{"formula": "nitrogen substituting for oxygen in amorphous InGaZnO4 generated with a cooling rate of 3 K/ps", "case": "O site, original bond lengths Ga–O 1.88 Å, Zn–O 2.02 and 2.10 Å, In–O 2.29 Å, E_F at the CBM, referenced to ½N2 and ½O2", "xc": "r²SCAN", "remark": "a learned potential made the glass; not checked against measurements, and a related check on crystals missed; one site in one model; includes a lasting rearrangement of the glass", "formation energy in charge state +1 [eV]": 4.56}
{"formula": "F-terminated α-cristobalite SiO2(101) (4.9 F nm⁻²)", "case": "etch step (*O)3SiF + FNO(g) → (*O)2SiF2 + *ONO (FNO breaking the Si-O back bond), cell area 1.63 nm²", "xc": "transition-state theory on HSE06-D3(BJ)//r2SCAN+rVV10", "remark": "r2SCAN+rVV10 missed its lab check on barriers; a lower path may exist", "base-10 logarithm of the reaction rate in s⁻¹ per unoccupied site, starting from the gaseous reactant at 1 Torr and 25 °C": -8.8, "base-10 logarithm of the reaction rate in s⁻¹ per unoccupied site, starting from the gaseous reactant at 1 Torr and 250 °C": -4.5, "base-10 logarithm of the reaction rate in s⁻¹ per unoccupied site, starting from the gaseous reactant at 1 Torr and 600 °C": -2.0, "log10 of the elementary-step rate constant in s⁻¹ from the adsorbed state at T = 25 °C": -0.9, "log10 of the elementary-step rate constant in s⁻¹ from the adsorbed state at T = 250 °C": 4.2}